compound & system & functional & remark & C_Q(¹⁷O) [MHz] & EFG tensor asymmetry \\
\hline
amorphous InGaZnO4 & O atom (bonded to 1 Ga and 2 Zn; 3.64 Å from the defect) at an O vacancy (charge +2; the missing O was bonded to 2 In and 2 Zn; nearest metals Zn at 2.2 Å, In at 2.3 Å, In at 2.4 Å, Zn at 2.5 Å and Zn at 3.4 Å) & r2SCAN & such values missed their lab check; a learned potential made the glass & 5.07 & 0.17 \\